{"formula": "CCl3F3Ge", "sg": "C2/m", "case": "on the lattice of CCl3F3Si", "xc": "r2SCAN+D3(BJ)", "mean distance to the closest neighbouring atom [Å]": 1.712, "mean distance between the germanium site and the 4 closest atoms [Å]": 2.085}
{"formula": "tetragonal La5Ag4Sn", "sg": "P4/mmm, No. 123", "case": "+2.25% shear strain between [110] and [001]", "xc": "DFT (r2SCAN)", "mean distance to the closest neighbouring atom [Å]": 3.277, "smallest first-neighbour distance of tin [Å]": 3.342, "maximum distance from Sn to its first-shell neighbors [Å]": 4.041}
{"formula": "rhombohedral Ni2CuSn4", "sg": "R-3m, No. 166", "case": "+2% biaxial strain in the (0001) plane, other dimensions held", "xc": "DFT (r2SCAN)", "mean distance to the closest neighbouring atom [Å]": 2.601, "smallest first-neighbour distance of copper [Å]": 2.504, "maximum distance from Cu to its first-shell neighbors [Å]": 2.798}
{"formula": "tetragonal FeGeO2", "sg": "P4/nmm, No. 129", "case": "on the lattice of SnGeO2", "xc": "r2SCAN+rVV10", "mean distance to the closest neighbouring atom [Å]": 1.991, "mean distance between the iron site and the 4 closest atoms [Å]": 1.958}
{"formula": "trigonal ordered Ti0.8Zr0.2Se2", "sg": "P-3m1, No. 164", "case": "+2.25% shear strain between [1-100] and [11-20]", "xc": "r2SCAN+D3(BJ)", "mean distance to the closest neighbouring atom [Å]": 2.568, "smallest first-neighbour distance of titanium [Å]": 2.547, "maximum distance from Ti to its first-shell neighbors [Å]": 2.571}
{"formula": "orthorhombic Ca2MgCo2", "sg": "Immm, No. 71", "case": "on the lattice of Ca2MgRh2", "xc": "DFT (PBEsol)", "mean distance to the closest neighbouring atom [Å]": 2.620, "mean distance between the cobalt site and the 3 closest atoms [Å]": 2.573}
{"formula": "tetragonal Fe7Au9", "sg": "I4/mmm, No. 139", "case": "on the lattice of Fe7Pd9", "xc": "DFT (r2SCAN)", "mean distance to the closest neighbouring atom [Å]": 2.604, "mean distance between the gold site and the 12 closest atoms [Å]": 2.727}
{"formula": "P2TeSe8", "sg": "C2/m", "case": "on the lattice of P2TeS8", "xc": "HSE06+D3", "mean distance to the closest neighbouring atom [Å]": 2.217, "average distance from the Se site to its first coordination shell [Å]": 2.214}
{"formula": "γ-TeO2", "sg": "P212121", "case": "+2% uniaxial strain along [001], other dimensions held", "xc": "hybrid DFT (HSE06)", "mean distance to the closest neighbouring atom [Å]": 1.862, "smallest first-neighbour distance of oxygen [Å]": 1.849, "maximum distance from O to its first-shell neighbors [Å]": 2.073}
{"formula": "triclinic C6F8O4", "sg": "P-1, No. 2", "case": "+3% uniaxial strain along [100], other dimensions held", "xc": "HSE06+D3", "mean distance to the closest neighbouring atom [Å]": 1.302, "smallest first-neighbour distance of oxygen [Å]": 1.195, "maximum distance from O to its first-shell neighbors [Å]": 1.382}
{"formula": "1T-zirconium ditelluride", "case": "+2.4% shear strain between [11-20] and [1-100]", "xc": "r2SCAN+D3(BJ)", "mean distance to the closest neighbouring atom [Å]": 2.893, "smallest first-neighbour distance of zirconium [Å]": 2.893, "maximum distance from Zr to its first-shell neighbors [Å]": 2.912}
{"formula": "Cu4ZnCdSn2S8", "sg": "C2", "case": "+2% biaxial strain in the (001) plane, other dimensions held", "xc": "hybrid DFT (HSE06)", "mean distance to the closest neighbouring atom [Å]": 2.389, "smallest first-neighbour distance of tin [Å]": 2.426, "maximum distance from Sn to its first-shell neighbors [Å]": 2.457}
{"formula": "hexagonal Ti4GaC3", "sg": "P63/mmc, No. 194", "case": "+2% biaxial strain in the (0001) plane, other dimensions held", "xc": "DFT (r2SCAN)", "mean distance to the closest neighbouring atom [Å]": 2.219, "smallest first-neighbour distance of gallium [Å]": 2.859, "maximum distance from Ga to its first-shell neighbors [Å]": 3.145}
{"formula": "2H-ScCuO2", "case": "+3.6% shear strain between [1-100] and [11-20]", "xc": "hybrid DFT (HSE06)", "mean distance to the closest neighbouring atom [Å]": 1.903, "smallest first-neighbour distance of copper [Å]": 1.836, "maximum distance from Cu to its first-shell neighbors [Å]": 1.836}
{"formula": "hexagonal Cu3Sn", "sg": "P63/mmc, No. 194", "case": "+1.5% shear strain between [0001] and [11-20]", "xc": "DFT (r2SCAN)", "mean distance to the closest neighbouring atom [Å]": 2.607, "smallest first-neighbour distance of copper [Å]": 2.572, "maximum distance from Cu to its first-shell neighbors [Å]": 2.969}
{"formula": "ZnIn2Te4 (zinc indium telluride)", "case": "nanosheet", "xc": "DFT (PBEsol)", "mean distance to the closest neighbouring atom [Å]": 2.745, "vertical height h between the lowest and highest atoms [Å]": 10.85, "unit-cell edge length a [Å]": 4.315, "average distance from the Te site to its first coordination shell [Å]": 2.777}
{"formula": "CaCd5Se6", "sg": "C2/m", "case": "on the lattice of CaMg5Se6", "xc": "DFT (r2SCAN)", "mean distance to the closest neighbouring atom [Å]": 2.736, "mean distance between the cadmium site and the 6 closest atoms [Å]": 2.763}
{"formula": "MnSO4", "sg": "Cmcm", "case": "-3.6% biaxial strain in the (001) plane, other dimensions held", "xc": "DFT (r2SCAN)", "mean distance to the closest neighbouring atom [Å]": 1.575, "smallest first-neighbour distance of oxygen [Å]": 1.456, "maximum distance from O to its first-shell neighbors [Å]": 1.492}
{"formula": "hexagonal PtAu5", "sg": "P-62m, No. 189", "xc": "DFT (PBEsol)", "remark": "doubtful", "mean distance to the closest neighbouring atom [Å]": 2.819, "mean distance between the gold site and the 12 closest atoms [Å]": 2.868}
{"formula": "tetragonal ordered PbSe0.5S0.5", "sg": "P4/mmm, No. 123", "case": "+1.5% biaxial strain in the (001) plane, other dimensions held", "xc": "DFT (r2SCAN)", "mean distance to the closest neighbouring atom [Å]": 3.039, "smallest first-neighbour distance of sulfur [Å]": 3.039, "maximum distance from S to its first-shell neighbors [Å]": 3.087}
{"formula": "cubic NbV3Rh12", "sg": "Im-3m, No. 229", "case": "on the lattice of V3SbRh12", "xc": "DFT (r2SCAN)", "mean distance to the closest neighbouring atom [Å]": 2.675, "mean distance between the niobium site and the 12 closest atoms [Å]": 2.726}
{"formula": "YScN2", "sg": "C2", "case": "+2% biaxial strain in the (010) plane, other dimensions held", "xc": "DFT (r2SCAN)", "mean distance to the closest neighbouring atom [Å]": 2.317, "smallest first-neighbour distance of yttrium [Å]": 2.376, "maximum distance from Y to its first-shell neighbors [Å]": 2.459}
{"formula": "tetragonal Co2Ga3", "sg": "P-4c2, No. 116", "case": "on the lattice of Co2Sn3", "xc": "DFT (PBEsol)", "mean distance to the closest neighbouring atom [Å]": 2.500, "average distance from the Ga site to its first coordination shell [Å]": 2.527}
{"formula": "tetragonal SrNiGa6", "sg": "P4/mmm, No. 123", "case": "on the lattice of CaNiGa6", "xc": "DFT (PBEsol)", "mean distance to the closest neighbouring atom [Å]": 2.542, "mean distance between the strontium site and the 16 closest atoms [Å]": 3.305}
{"formula": "Cs2KYBr6", "sg": "Fm-3m", "case": "+3.6% biaxial strain in the (001) plane, other dimensions held", "xc": "hybrid DFT (HSE06)", "mean distance to the closest neighbouring atom [Å]": 3.130, "smallest first-neighbour distance of potassium [Å]": 3.155, "maximum distance from K to its first-shell neighbors [Å]": 3.330}
{"formula": "hexagonal Ti4PbC2Se", "sg": "P-6m2, No. 187", "case": "on the lattice of Zr4PbC2Se", "xc": "DFT (r2SCAN)", "mean distance to the closest neighbouring atom [Å]": 2.456, "mean distance between the titanium site and the 3 closest atoms [Å]": 2.252}
{"formula": "InB4N2As3", "sg": "R3m", "case": "on the lattice of InB4N2P3", "xc": "r2SCAN+rVV10", "mean distance to the closest neighbouring atom [Å]": 1.840, "average distance from the As site to its first coordination shell [Å]": 1.932}
{"formula": "trigonal Ga3PAsSb", "sg": "P3m1, No. 156", "case": "+2% uniaxial strain along [0001], other dimensions held", "xc": "DFT (r2SCAN)", "mean distance to the closest neighbouring atom [Å]": 2.463, "smallest first-neighbour distance of gallium [Å]": 2.379, "maximum distance from Ga to its first-shell neighbors [Å]": 2.693}
{"formula": "monoclinic ordered Ga0.5Al0.5N", "sg": "Cm, No. 8", "case": "+1.5% biaxial strain in the (100) plane, other dimensions held", "xc": "DFT (r2SCAN)", "mean distance to the closest neighbouring atom [Å]": 1.923, "smallest first-neighbour distance of aluminum [Å]": 1.903, "maximum distance from Al to its first-shell neighbors [Å]": 1.922}
{"formula": "Al8N2P4SbAs", "sg": "Amm2", "case": "-2.25% uniaxial strain along [001], other dimensions held", "xc": "DFT (r2SCAN)", "mean distance to the closest neighbouring atom [Å]": 2.152, "smallest first-neighbour distance of phosphorus [Å]": 2.322, "maximum distance from P to its first-shell neighbors [Å]": 2.355}
{"formula": "CdI2-type iron(II) bromide", "sg": "P-3m1, No. 164", "case": "spins up-up-down", "xc": "rVV10", "mean distance to the closest neighbouring atom [Å]": 2.639}
{"formula": "AuAgBr5", "sg": "C2/m", "case": "+1.6% biaxial strain in the (100) plane, other dimensions held", "xc": "r2SCAN+D3(BJ)", "mean distance to the closest neighbouring atom [Å]": 2.495, "smallest first-neighbour distance of gold [Å]": 2.445, "maximum distance from Au to its first-shell neighbors [Å]": 2.451}